At the r²SCAN level, YNi4Cu8 (#12) shows a density of states within about 0.4 eV of the Fermi level of 0.588 states/eV per atom. According to SCAN, the (100) surface of Al2PAs (Pca21) (6.8 Å film) (remark: doubtful: it includes the strain energy of another functional's geometry) has a surface energy of 0.44 J/m². According to N12-SX, Li3IrO4 (#2) (remark: doubtful) has a calculated widest gap near the Fermi level of 1.990 eV. At the PET-OMat-S (machine-learned potential) level, Sc5Sb4Se (#87) shows a volume of 24.6 Å³ per atom. At the r²SCAN level, TaMo6 (#148) shows a volume of 15.9 Å³ per atom. According to PBEsol, As substituting for Se in SrLaAgSeTe2 (Cmcm) (1 in 6) (remark: doubtful) has a net spin moment of the cell of 0.408 μB and a largest spin moment on one atom of 0.099 μB. According to MACE-MPA-0 (machine-learned potential), Hg4Ag2Pd3 (#42) has a bulk modulus of 82 GPa. At the r2SCAN+rVV10 level, a (0 1 0) slab of TiAl2 (#59) (9.4 Å thick) (remark: doubtful: it includes the strain energy of another functional's geometry) shows a surface energy of 1.81 J/m². At the r²SCAN level, a (11-20) slab of Rb2YScS4 (#164) (7.8 Å thick) shows a calculated band gap of 2.53 eV. According to rVV10, MgMn2Cl6 (C2/m) (remark: not the ground state; doubtful) has a hole mass (harmonic mean over directions) of 2.851 m_e. According to PBEsol, Li substituting for W in hP12-WB2 (P63/mmc) (1 in 16) has a substitution energy of 0.73 eV. According to PET-OMat-S (machine-learned potential), a (1 1 0) slab of Li2NiIn (#216) (4.3 Å thick) has a surface energy of 0.78 J/m². According to HSE12, a neutral missing Sb atom (VSb) (site 3 of 3) in Ga2Al5As4Sb3 (#160) (periodic cell with 42 atoms) has a calculated widest gap near the Fermi level of 0.235 eV, a calculated gap between filled and empty levels of 0.000 eV and a largest spin moment on one atom of 0.104 μB. At the LDA level, a Ca atom occupying a Mg lattice site (CaMg) in Ba2MgAg7 (#115) (1 out of 4) (remark: doubtful: it includes the strain energy of another functional's geometry) shows a substitution energy of -0.16 eV. According to HISS, FeCoNi3 (#107) has a calculated band gap of 0.00 eV. At the r²SCAN level, Cu7AuIn (Imm2) (remark: doubtful: it includes the strain energy of another functional's geometry) shows an energy of mixing from Au8In and Cu8In in the C2/m structure of -14.52 meV/atom.